Computed values

Formula	Case	Functional	Remark	¹³⁹La Fermi contact hyperfine coupling [MHz]	Anisotropic ¹³⁹La hyperfine coupling constant b (A∥ = a + 2b) [MHz]
A-type La$_{2}$O$_{3}$	fluorine incorporated on the oxygen sublattice complexed with germanium incorporated on the lanthanum sublattice, charge +1, spin 1/2, on the O site with 6 La at a mean 2.73 Å, about Cs symmetry, nucleus: La with 7 O at 2.34 to 2.70 Å, 3.48 Å from the atom with the most spin	PBEsol on HSE06 geometries	this charge is never the stable one; the isotropic part lacks core polarization	21.1	0.64